First-principles data

* a-Al$_{2}$O$_{3}$ (7.2 F/nm²), surface F atom (bonded to Al; 0.3 Å above the adsorbate-free surface's top heavy atom) beside intact adsorbed aniline, coverage 0.90 per nm²: r²SCAN+rVV10 (remark: one small patch, and a learned potential made the glass; the surface is metastable, as it has a lower form; a bond of the surface opens) fluorine–aluminum bond length 1.67 angstrom